DFT results

According to HSE06, ScNiGa4 (P21/m) has an average DOS within approximately ±0.4 eV of the Fermi level of 0.226 states/eV per atom.